Relaxed structures from a DFT study of Ga on Si's site at the perfect screw dislocation in SiC (F-43m)

They can include metastable forms and reference structures, such as a clean host or a free molecule. Learned potentials proposed many of the starting structures, and made any amorphous part.

The defect in the dipole's cell (C288GaSi287, net moment 1 μB), relaxed in r2SCAN:
576
Lattice="16.3671 -15.1168 1.5399 15.8743 15.1168 -1.5401 0 0 12.3218" pbc="T T T"
Si 23.152 7.875 -0.754
C 10.641 7.187 -0.561
C 21.357 7.284 -0.6
Si 10.643 5.304 -0.513
Si 12.422 7.831 -0.458
Si 19.55 10.428 -0.463
C 14.235 4.709 -0.378
C 19.579 4.763 -0.443
Si 16.009 5.359 -0.375
C 15.999 7.246 -0.409
Si 17.778 7.893 -0.441
C 12.418 9.716 -0.429
C 17.769 9.782 -0.399
Si 14.191 10.367 -0.362
Si 14.262 2.823 -0.268
C 14.172 12.252 -0.251
Si 15.935 12.911 -0.222
Si 31.342 0.308 0.017
C 15.881 14.797 -0.029
C 10.922 -0.391 0.051
Si 4.422 0.37 0.068
C 19.779 -2.804 0.323
Si 10.877 -2.279 0.297
C 4.373 2.25 0.298
Si 27.688 2.786 0.317
Si 21.56 -2.163 0.395
C 25.903 2.128 0.4
C 9.127 -2.988 0.523
Si 6.147 2.869 0.506
Si 9.094 -4.815 0.599
C 6.142 4.755 0.586
C 23.4 -5.345 0.678
Si 24.064 5.353 0.686
C 24.065 7.239 0.732
C 7.284 -5.359 0.837
Si 7.937 5.338 0.821
C 7.942 7.227 0.778
Si 25.185 -4.742 0.92
C 22.255 4.799 0.898
Si 9.737 7.825 0.935
C 25.164 -2.815 1.002
Si 22.248 2.941 0.975
Si 20.462 7.911 0.981
C 20.459 9.801 1.031
Si 5.421 -2.135 1.143
C 8.27 -0.461 1.122
C 9.805 2.144 1.079
C 11.552 4.683 1.072
Si 13.33 5.327 1.137
Si 18.683 5.386 1.108
C 13.321 7.214 1.099
C 18.679 7.273 1.081
Si 15.099 7.862 1.133
Si 11.516 10.344 1.097
C 3.649 -2.797 1.199
Si 26.953 -2.248 1.218
C 20.491 2.25 1.212
Si 11.575 2.796 1.182
C 16.908 4.738 1.173
C 15.089 9.748 1.169
Si 16.864 10.399 1.168
C 15.163 2.195 1.309
Si 16.929 2.851 1.283
C 16.836 12.285 1.282
C 26.85 -0.371 1.454
C 18.745 -0.291 1.535
Si 1.752 0.34 1.548
Si 9.947 0.267 1.464
Si 15.223 0.308 1.514
Si 28.654 0.283 1.544
Si 20.486 0.357 1.486
C 5.318 -0.255 1.576
C 13.472 -0.35 1.56
C 15.41 -12.922 1.746
Si 17.176 -12.266 1.77
C 17.081 -2.834 1.773
Si 13.518 -2.235 1.75
Si 18.847 -2.177 1.794
C 28.6 2.164 1.804
Si 3.474 2.876 1.841
C 17.154 -10.379 1.878
Si 13.576 -9.792 1.913
Si 18.93 -9.734 1.942
Si 15.345 -7.257 1.92
C 15.334 -5.37 1.884
Si 17.109 -4.721 1.886
C 11.754 -2.887 1.853
C 11.794 -10.437 1.975
C 13.566 -7.904 1.953
C 18.924 -7.847 1.97
C 20.705 -5.32 2.025
Si 11.764 -4.771 1.958
Si 8.181 -2.248 2.01
Si 9.985 -7.282 2.118
Si 20.708 -7.209 2.069
C 9.985 -5.404 2.119
C 22.508 -2.796 2.072
Si 6.998 0.445 2.107
C 7.053 2.309 2.099
Si 24.984 2.819 2.085
Si 22.498 -4.698 2.159
C 24.991 4.71 2.151
Si 23.156 7.882 2.328
Si 6.377 -4.693 2.441
C 23.186 2.397 2.443
C 8.858 4.696 2.434
C 26.105 -5.413 2.476
C 6.385 -2.792 2.537
Si 8.859 2.804 2.498
Si 21.361 5.398 2.49
C 10.637 7.203 2.521
C 21.362 7.281 2.487
Si 24.312 -2.264 2.614
Ga 23.076 0.469 2.649
C 19.581 4.763 2.639
Si 10.645 5.314 2.568
Si 12.419 7.837 2.622
Si 17.777 7.891 2.639
Si 19.548 10.422 2.617
C 27.873 -2.886 2.742
Si 19.593 2.878 2.749
C 14.231 4.704 2.702
Si 16.007 5.355 2.705
C 15.998 7.243 2.671
C 12.411 9.724 2.651
C 17.768 9.778 2.681
Si 14.187 10.37 2.718
Si 2.728 -2.174 2.805
Si 29.638 -2.234 2.844
C 12.48 2.16 2.785
C 17.827 2.227 2.843
Si 14.254 2.815 2.813
C 14.164 12.258 2.829
Si 15.93 12.913 2.86
C 29.595 -0.348 3.032
Si 12.533 0.279 3.049
Si 17.868 0.338 3.048
C 10.731 -0.375 3.136
C 2.631 -0.291 3.055
C 16.122 -0.321 3.082
C 21.328 -0.314 3.053
Si 26.073 0.258 3.136
Si 31.347 0.309 3.078
Si 4.365 0.361 3.14
C 15.868 14.799 3.055
C 18.076 -12.89 3.289
Si 14.501 -12.3 3.319
C 14.418 -2.865 3.306
Si 16.179 -2.207 3.277
C 14.476 -10.412 3.429
Si 16.253 -9.762 3.427
Si 14.438 -4.75 3.416
C 19.752 -2.821 3.402
Si 10.834 -2.251 3.377
C 4.371 2.251 3.379
Si 27.695 2.795 3.409
C 19.827 -10.358 3.49
C 16.242 -7.876 3.461
Si 12.671 -7.281 3.511
Si 18.021 -7.23 3.493
C 12.666 -5.398 3.483
C 18.009 -5.345 3.453
Si 19.787 -4.702 3.519
Si 21.517 -2.152 3.46
C 24.459 -0.533 3.508
C 25.923 2.142 3.505
Si 10.898 -9.799 3.562
Si 21.606 -9.728 3.631
C 10.893 -7.918 3.612
C 21.606 -7.848 3.643
C 9.045 -2.818 3.599
Si 6.136 2.923 3.596
Si 9.065 -4.741 3.677
C 6.138 4.783 3.674
Si 23.398 -7.252 3.804
C 23.404 -5.371 3.76
Si 24.061 5.343 3.763
C 24.063 7.232 3.81
C 7.279 -5.343 3.919
Si 7.941 5.343 3.904
C 7.944 7.228 3.863
Si 25.218 -4.838 4.004
C 22.262 4.763 3.997
Si 9.739 7.821 4.037
C 25.256 -3.021 4.092
Si 22.264 2.876 4.064
Si 20.458 7.908 4.063
C 20.452 9.793 4.113
Si 5.423 -2.156 4.221
C 9.785 2.117 4.181
C 11.546 4.673 4.152
Si 13.328 5.323 4.217
Si 18.682 5.384 4.188
C 13.32 7.212 4.177
C 18.676 7.27 4.162
Si 15.099 7.861 4.212
C 15.089 9.749 4.247
Si 11.517 10.336 4.192
Si 16.865 10.4 4.247
C 3.649 -2.808 4.278
Si 26.998 -2.284 4.303
C 20.491 2.246 4.29
Si 11.566 2.78 4.27
C 16.906 4.737 4.254
C 15.162 2.194 4.387
Si 16.928 2.851 4.362
C 16.84 12.288 4.36
C 27.06 -0.392 4.549
Si 20.507 0.357 4.542
C 13.469 -0.354 4.609
C 5.259 -0.29 4.633
C 18.752 -0.291 4.631
Si 1.75 0.341 4.639
Si 15.218 0.306 4.578
Si 28.746 0.28 4.63
Si 6.979 0.418 4.623
Si 9.901 0.242 4.723
C 15.41 -12.922 4.822
Si 17.176 -12.267 4.849
Si 13.513 -2.239 4.819
C 11.749 -2.894 4.911
C 17.078 -2.834 4.858
Si 18.843 -2.176 4.874
C 28.621 2.165 4.884
Si 3.474 2.876 4.924
C 17.153 -10.381 4.958
Si 13.577 -9.789 4.996
Si 18.929 -9.736 5.022
C 13.567 -7.902 5.036
C 18.922 -7.851 5.05
Si 15.345 -7.256 5.002
C 15.334 -5.369 4.968
Si 11.761 -4.776 5.026
Si 17.108 -4.721 4.968
C 11.799 -10.432 5.061
Si 20.704 -7.218 5.148
C 20.697 -5.334 5.102
C 22.484 -2.832 5.122
Si 9.982 -7.287 5.18
C 9.981 -5.407 5.169
Si 22.486 -4.717 5.228
C 24.407 -0.501 5.163
C 7.042 2.24 5.157
Si 24.963 2.794 5.164
C 24.969 4.691 5.234
Si 8.174 -2.3 5.267
Si 23.152 7.872 5.408
Si 6.366 -4.707 5.53
Si 24.298 -2.325 5.502
C 8.849 4.688 5.514
C 26.108 -5.422 5.594
C 6.366 -2.82 5.64
C 8.264 -0.47 5.609
C 23.164 2.231 5.57
Si 8.839 2.796 5.577
Si 10.643 5.302 5.65
Si 21.357 5.399 5.564
C 10.642 7.184 5.603
C 21.358 7.278 5.564
C 19.579 4.761 5.718
Si 12.422 7.829 5.704
Si 17.777 7.893 5.72
C 12.42 9.714 5.734
Si 19.549 10.428 5.698
C 27.875 -2.898 5.849
Si 19.592 2.876 5.824
C 14.234 4.709 5.783
Si 16.009 5.359 5.785
C 15.999 7.246 5.752
C 17.769 9.782 5.762
Si 14.192 10.366 5.799
Si 2.733 -2.168 5.885
Si 29.637 -2.239 5.938
C 12.498 2.164 5.867
C 17.824 2.226 5.924
Si 14.262 2.822 5.893
C 14.174 12.251 5.91
Si 15.936 12.911 5.939
Si 26.034 0.234 6.035
C 29.6 -0.353 6.148
C 2.66 -0.284 6.14
C 21.376 -0.295 6.128
Si 12.617 0.279 6.128
Si 17.857 0.339 6.124
Si 23.103 0.406 6.119
C 15.883 14.797 6.133
C 10.923 -0.392 6.213
C 16.104 -0.32 6.165
Si 31.346 0.308 6.178
Si 4.423 0.37 6.229
C 18.074 -12.89 6.37
Si 14.51 -12.294 6.4
C 14.406 -2.861 6.387
Si 16.171 -2.206 6.358
C 14.482 -10.408 6.51
Si 16.256 -9.76 6.507
C 16.245 -7.874 6.542
C 18.013 -5.342 6.534
Si 14.432 -4.748 6.497
C 19.766 -2.813 6.48
Si 10.876 -2.28 6.459
Si 21.541 -2.162 6.536
C 4.374 2.25 6.459
Si 27.688 2.781 6.479
C 19.827 -10.356 6.572
Si 10.886 -9.804 6.643
Si 12.664 -7.281 6.592
Si 18.023 -7.228 6.573
C 12.656 -5.394 6.565
Si 19.793 -4.7 6.597
C 25.906 2.115 6.565
Si 21.606 -9.72 6.722
C 10.879 -7.913 6.693
C 21.608 -7.839 6.727
C 9.127 -2.989 6.684
Si 6.147 2.869 6.667
C 6.143 4.755 6.747
C 23.401 -5.35 6.838
Si 9.094 -4.817 6.761
Si 24.062 5.347 6.844
Si 23.402 -7.241 6.886
C 7.943 7.227 6.94
C 24.064 7.234 6.893
C 7.283 -5.361 6.999
Si 7.937 5.338 6.982
Si 25.189 -4.754 7.083
Si 22.257 2.921 7.136
C 22.259 4.783 7.068
Si 9.738 7.824 7.098
Si 20.461 7.911 7.141
C 25.173 -2.836 7.164
C 9.805 2.144 7.24
C 11.552 4.683 7.234
C 18.678 7.273 7.242
C 20.459 9.801 7.192
Si 5.421 -2.135 7.304
C 8.27 -0.461 7.283
Si 11.576 2.795 7.344
C 16.907 4.739 7.335
Si 13.331 5.327 7.299
Si 18.682 5.386 7.267
C 13.322 7.213 7.261
Si 15.099 7.862 7.294
C 15.089 9.748 7.331
Si 11.518 10.341 7.26
Si 16.864 10.399 7.329
C 3.649 -2.797 7.36
Si 26.959 -2.256 7.38
C 20.491 2.251 7.37
Si 16.928 2.852 7.444
C 16.837 12.285 7.444
C 15.163 2.195 7.471
C 26.864 -0.378 7.619
Si 9.947 0.266 7.626
Si 20.486 0.361 7.617
C 13.471 -0.35 7.724
C 5.318 -0.255 7.737
C 18.751 -0.292 7.705
Si 1.754 0.341 7.709
Si 15.222 0.309 7.679
Si 28.662 0.279 7.704
C 15.412 -12.921 7.906
Si 17.177 -12.265 7.931
C 17.081 -2.833 7.934
Si 13.517 -2.236 7.913
C 17.155 -10.378 8.039
C 15.334 -5.37 8.046
Si 17.11 -4.72 8.046
C 11.754 -2.888 8.015
Si 18.847 -2.177 7.952
C 28.603 2.162 7.965
Si 3.475 2.877 8.002
C 11.792 -10.441 8.137
Si 13.574 -9.793 8.074
Si 18.93 -9.733 8.103
C 13.565 -7.905 8.114
C 18.925 -7.845 8.131
Si 15.345 -7.257 8.081
Si 11.763 -4.772 8.119
Si 20.708 -7.208 8.23
C 20.706 -5.318 8.184
C 22.507 -2.795 8.222
Si 8.18 -2.248 8.171
Si 24.983 2.806 8.242
Si 9.983 -7.285 8.278
C 9.984 -5.406 8.281
Si 22.498 -4.698 8.315
Si 6.998 0.445 8.268
C 7.053 2.309 8.26
C 24.98 4.698 8.313
Si 23.155 7.883 8.487
C 26.107 -5.414 8.641
Si 6.376 -4.693 8.602
Si 23.125 0.444 8.623
C 23.175 2.31 8.634
C 8.858 4.697 8.595
Si 21.36 5.4 8.648
C 21.361 7.282 8.645
C 6.385 -2.792 8.698
Si 24.306 -2.259 8.742
Si 8.859 2.805 8.659
Si 10.645 5.315 8.73
C 10.637 7.204 8.684
C 19.581 4.765 8.799
C 15.998 7.243 8.833
Si 12.42 7.837 8.784
Si 17.776 7.891 8.8
C 12.412 9.723 8.814
C 17.768 9.778 8.842
Si 19.547 10.423 8.778
C 27.877 -2.89 8.905
C 12.48 2.16 8.947
Si 19.592 2.881 8.905
C 14.231 4.704 8.864
Si 16.006 5.356 8.866
Si 14.188 10.37 8.88
Si 2.728 -2.173 8.966
Si 29.64 -2.236 9.006
C 17.829 2.229 9.004
Si 14.254 2.816 8.974
C 14.164 12.257 8.991
Si 15.93 12.913 9.021
C 2.631 -0.29 9.217
C 16.13 -0.319 9.247
C 21.447 -0.253 9.187
C 29.596 -0.35 9.195
Si 12.532 0.28 9.211
Si 17.876 0.343 9.21
Si 31.348 0.309 9.24
C 15.868 14.799 9.217
C 10.73 -0.375 9.298
Si 26.08 0.268 9.281
Si 4.365 0.361 9.302
C 18.077 -12.889 9.45
Si 16.184 -2.206 9.44
Si 14.503 -12.3 9.479
C 14.42 -2.864 9.468
Si 10.834 -2.251 9.539
C 4.371 2.252 9.54
C 14.478 -10.411 9.59
Si 16.255 -9.76 9.588
C 16.245 -7.872 9.622
C 12.666 -5.399 9.645
C 18.016 -5.336 9.614
Si 14.439 -4.749 9.578
C 19.772 -2.798 9.559
Si 21.544 -2.138 9.616
C 24.405 -0.466 9.599
Si 27.701 2.799 9.568
C 19.828 -10.356 9.651
Si 10.894 -9.805 9.723
Si 12.67 -7.283 9.672
Si 18.025 -7.225 9.653
Si 19.797 -4.691 9.678
C 25.928 2.148 9.664
Si 21.607 -9.726 9.792
C 10.889 -7.923 9.773
C 21.607 -7.844 9.803
Si 9.064 -4.741 9.838
C 9.045 -2.818 9.76
Si 6.136 2.925 9.757
C 6.138 4.784 9.835
C 23.405 -5.363 9.919
Si 24.059 5.348 9.922
Si 23.399 -7.247 9.964
C 7.943 7.233 10.023
C 24.063 7.235 9.97
C 7.279 -5.343 10.08
Si 7.941 5.346 10.064
Si 25.216 -4.82 10.159
C 25.248 -2.99 10.236
Si 22.262 2.893 10.21
C 22.262 4.77 10.151
Si 9.737 7.829 10.196
Si 20.457 7.911 10.222
C 9.785 2.118 10.342
C 11.546 4.674 10.314
Si 18.681 5.385 10.349
C 13.32 7.212 10.339
C 18.676 7.271 10.323
C 20.452 9.795 10.273
C 3.649 -2.807 10.439
Si 5.423 -2.156 10.382
C 20.495 2.259 10.449
Si 11.566 2.781 10.431
C 16.906 4.738 10.414
Si 13.328 5.323 10.379
Si 15.099 7.861 10.373
C 15.09 9.749 10.409
Si 11.516 10.341 10.351
Si 16.866 10.4 10.408
Si 26.998 -2.281 10.459
C 15.163 2.195 10.548
Si 16.928 2.852 10.523
C 16.84 12.288 10.521
C 27.044 -0.39 10.703
Si 15.22 0.307 10.739
Si 20.545 0.383 10.684
C 13.471 -0.353 10.77
C 5.259 -0.289 10.794
C 18.791 -0.283 10.786
Si 1.75 0.341 10.8
Si 28.74 0.28 10.789
Si 6.979 0.418 10.784
Si 9.9 0.242 10.884
C 15.411 -12.921 10.983
Si 17.177 -12.266 11.01
C 17.091 -2.827 11.019
Si 13.514 -2.238 10.98
Si 18.86 -2.17 11.038
C 28.621 2.165 11.045
C 17.155 -10.379 11.118
C 15.338 -5.366 11.129
Si 17.114 -4.716 11.129
C 11.75 -2.893 11.071
Si 3.474 2.877 11.085
C 11.8 -10.43 11.221
Si 13.579 -9.787 11.157
Si 18.93 -9.734 11.183
C 13.569 -7.9 11.197
C 18.924 -7.848 11.211
Si 15.347 -7.253 11.163
Si 11.762 -4.775 11.187
Si 9.983 -7.285 11.34
Si 20.706 -7.214 11.309
C 9.982 -5.406 11.329
C 20.7 -5.326 11.262
C 22.488 -2.82 11.284
C 24.387 -0.469 11.272
C 7.042 2.241 11.318
Si 24.972 2.813 11.317
Si 22.489 -4.71 11.389
Si 8.174 -2.299 11.428
C 24.971 4.702 11.393
Si 6.366 -4.706 11.69
Si 24.293 -2.3 11.652
C 23.162 2.274 11.712
Si 8.839 2.797 11.737
C 8.849 4.69 11.674
Si 21.355 5.408 11.721
C 26.103 -5.408 11.75
C 6.367 -2.819 11.8
C 8.263 -0.47 11.769
C 27.87 -2.893 12.007
Si 2.733 -2.168 12.046
C 12.499 2.164 12.028
Si 19.592 2.878 11.99
Si 29.635 -2.238 12.099
Si 23.079 0.471 12.118
C 17.826 2.227 12.083
Si 26.024 0.253 12.191
C 29.593 -0.352 12.307
C 2.66 -0.284 12.301
C 16.111 -0.318 12.319
C 21.407 -0.282 12.317
Si 12.617 0.28 12.288
Si 17.868 0.341 12.282
C 18.074 -12.889 12.531
C 14.41 -2.859 12.547
Si 16.176 -2.204 12.517
Si 14.511 -12.294 12.561
C 14.483 -10.408 12.67
C 19.828 -10.355 12.732
Si 16.257 -9.759 12.668
C 16.247 -7.872 12.702
Si 18.026 -7.226 12.734
C 12.657 -5.392 12.725
C 18.017 -5.338 12.695
Si 14.434 -4.746 12.658
Si 10.889 -9.798 12.803
Si 12.666 -7.278 12.753
Si 19.798 -4.695 12.761
Si 21.607 -9.719 12.883
C 10.881 -7.908 12.854
C 21.608 -7.837 12.888
Si 23.402 -7.238 13.047
